Calculated properties

HSE06 ΔSCF on r2SCAN+rVV10 geometries run on amorphous SiO₂ with 4.1 OH groups/nm², B atom (bonded to 3 O of the surface) of the adsorbed product of the step O-H* + (O)2BCl* → (O)3B* + HCl (earlier: BCl3 binds at O-H and loses Cl as HCl, then the grafted group loses Cl as HCl to another O-H), coverage 0.69 per nm² (remark: its lab check passed, but had no case like this; one small patch, and a learned potential made the glass; the surface is metastable, as it has a lower form; the product may have lower forms) finished: core-level B 1s binding energy (from the vacuum level of the adsorbate-free surface, calibrated to one measured line) = 198.99 eV
r2SCAN ΔSCF on r2SCAN+rVV10 geometries run on OH- and H-passivated Si(100)-2×1 (one of each per dimer, OH lining one side of the row and H the other), B atom (bonded to 3 Cl, and to O of the surface) of intact adsorbed BCl3, coverage 0.85 per nm² (remark: its lab check passed, but had no case like this; at best metastable, as a reacted form is lower) finished: core-level B 1s binding energy (from the vacuum level of the adsorbate-free surface, calibrated to one measured line) = 197.63 eV
PBEsol ΔSCF on r2SCAN+rVV10 geometries run on bare alpha-Al₂O₃ (0001), B atom (bonded to 3 F, and to O of the surface) of intact adsorbed BF3, coverage 0.73 per nm² (remark: its lab check passed, but had no case like this; partly dissociated, with a bond stretched by over 18%) finished: core-level B 1s binding energy (from the vacuum level of the adsorbate-free surface, calibrated to one measured line) = 199.56 eV
r2SCAN ΔSCF on r2SCAN+rVV10 geometries run on bare Cu(111), B atom (bonded to 3 Cl, and to 3 Cu of the surface) of intact adsorbed BCl3, coverage 1.14 per nm² (remark: its lab check passed, but had no case like this) finished: core-level B 1s binding energy (from the Fermi level, calibrated to one measured line) = 191.44 eV
PBEsol ΔSCF on r2SCAN+rVV10 geometries run on bare monoclinic HfO2(-111), B atom (bonded to 3 Cl, and to O of the surface) of intact adsorbed BCl3, coverage 0.76 per nm² (remark: its lab check passed, but had no case like this) finished: core-level B 1s binding energy (from the vacuum level of the adsorbate-free surface, calibrated to one measured line) = 197.89 eV